## LaAu2Ga2 (P4/nmm)
r²SCAN results
wavelength of the dip in R(λ): 400 nm
reflectance R(λ_dip): 39 %

## triclinic KH2C10O8S4 (P-1)
r²SCAN results
plasma frequency ω_p: 1.01 eV
root mean square (RMS) electron velocity on the Fermi surface: 2.35 ×10⁵ m/s
ρ_0λ product: 114 ×10⁻¹⁶ Ω m²
ω_p,min: 0.02 eV
highest plasma frequency ω_p in any direction: 1.74 eV
ρ × λ (best axis): 38.1 ×10⁻¹⁶ Ω m²

## tetragonal cerium fluorosulfide (P4/nmm)
HSE06 results
theoretical smallest direct band-gap energy E_g,dir: 2.02 eV

## trigonal TiVGaC (P-3m1)
r²SCAN results
K_0: 169 GPa

## Ag3TaTe2Se2 (Cmm2)
r2SCAN+rVV10 results
Bader partial charge averaged over Ag sites: 0.15 e
Bader partial charge averaged over Ta sites: 1.57 e
Bader partial charge averaged over Te sites: -0.37 e
Bader partial charge averaged over Se sites: -0.65 e

## tetragonal Ba2Sr2Sb2S (I4/mmm)
r2SCAN+rVV10 results
average volume per atom: 38.7 Å³/atom

## HfZrBiP (P-3m1)
r²SCAN results
average volume per atom: 21.6 Å³/atom

## monoclinic ordered CuI0.5Cl1.5 (Pm)
r2SCAN+rVV10 results
net spin moment: 0.00 μB/atom

## tetragonal LaMg2PtGa (I4mm)
r²SCAN results
450 nm reflectance: 56 %
550 nm reflectance: 60 %
633 nm reflectance: 68 %
650 nm reflectance: 68 %

## orthorhombic WRh2Zn2 (Cmmm)
r²SCAN results
average atomic basin volume of tungsten from Bader analysis: 13.5 Å^3
average atomic basin volume of rhodium from Bader analysis: 15.8 Å^3
average atomic basin volume of zinc from Bader analysis: 14.0 Å^3

## hexagonal Eu5Bi3 (P63/mcm)
r2SCAN+rVV10 results
11 component of the elastic stiffness tensor in Voigt notation: 81.0 GPa
12 component of the elastic stiffness tensor in Voigt notation: 26.5 GPa
13 component of the elastic stiffness tensor in Voigt notation: 16.6 GPa
33 component of the elastic stiffness tensor in Voigt notation: 49.3 GPa
44 component of the elastic stiffness tensor in Voigt notation: 22.7 GPa

## tetragonal Sr2AgAu3Sn4 (P-4m2)
r²SCAN results
interband imaginary permittivity ε″ at 3 eV: 12
interband imaginary permittivity ε″ at 5 eV: 5.4

## Y2MgZn3Ga4 (P-4m2)
r²SCAN results
optical absorption per unit volume of a small spherical particle in water between 400 and 700 nm: 13 μm²/μm³
optical absorption per unit volume of a small spherical particle in water between 700 and 1350 nm: 4.3 μm²/μm³

## tetragonal Ba2Zn3In4Ga (P-4m2)
r²SCAN results
CIELAB lightness: 79
a*: 3
CIELAB b*: -3
C*: 4

## MgIn2Se4 (P-1)
r2SCAN+rVV10 results
CB effective mass m_n* within the layers: 0.16 m_0
m_e* (DOS): 0.16 m_0
effective density of states in the conduction band at room temperature: 1.6e+18 cm⁻³
energy separation between the two lowest conduction bands: 0.74 eV
m_h*: 1.3 m_0
in-plane effective mass of holes: 0.87 m_0

## monoclinic Ba2AuSn (P21/m)
r²SCAN results
optical dielectric constant (real part, 633 nm): 1.7
imaginary permittivity ε″ at 633 nm: 10